Calculated properties

HSE06 on r2SCAN geometries gives a Ga atom (bonded to 4 O at 1.81 to 1.90 Å) (the lower in coupling of 2 such) in low-density amorphous InGaZnO4 (5.24 g/cm³) (pristine structure from quench run 4) (remark: such values missed their lab check; a learned potential made the glass) a NQCC C_Q for Ga-71 of 19.0 MHz.

r2SCAN meta-GGA predicts that a Ga atom (bonded to 5 O; 3.50 Å from the defect) at an O vacancy holding two H (charge +2; as one H on metal and a hydroxyl; the missing O was bonded to 3 Ga; nearest metals Ga at 1.8 Å, Ga at 1.9 Å, Ga at 2.2 Å, Ga at 2.8 Å and Ga at 2.9 Å) in non-crystalline Ga2O3 (remark: such values missed their lab check; a learned potential made the glass) has a NQCC C_Q for Ga-71 of 16.2 MHz and a quadrupolar asymmetry of 0.41.